Computed values

AgNaO (110) [F-43m], 4.0 Å slab; DFT (PBE); average nearest-neighbor distance: 2.130 Å; slab thickness between the outermost nuclei: 3.314 Å; shortest nearest-neighbor distance: 2.077 Å
CoSiV [F-43m]; DFT-LDA; electron band mass: 0.34 mₑ